Calculated properties

crystal & space group & case & method & N(E) within ~0.4 eV of E$_F$ [states/eV per atom] \\
\hline
ordered InGaS$_{0.5}$Te$_{2.5}$ & Cm & neutral Va$_\text{Te}$ (next to 2 In), 30-atom supercell & PBEsol & 0.134 \\